Simulation summary

compound & method & remark & log₁₀ of the rate coefficient in cm³ molecule⁻¹ s⁻¹ at 100 °C in the high-pressure limit & log₁₀ of the rate coefficient in cm³ molecule⁻¹ s⁻¹ at 200 °C in the high-pressure limit & log₁₀ of the rate coefficient in cm³ molecule⁻¹ s⁻¹ at 300 °C in the high-pressure limit & log₁₀ of the rate coefficient in cm³ molecule⁻¹ s⁻¹ at 400 °C in the high-pressure limit \\
\hline
addition MoO$_{2}$F$_{2}$(g) + BCl$_{3}$(g) → MoO(BCl$_{2}$O)ClF$_{2}$(g) & transition-state theory with Eckart tunneling on ωB97M-V//ωB97X-D3(BJ) & not checked against measurements; a lower saddle may exist; may be far slower at low pressure & -16.7 & -16.2 & -15.9 & -15.6 \\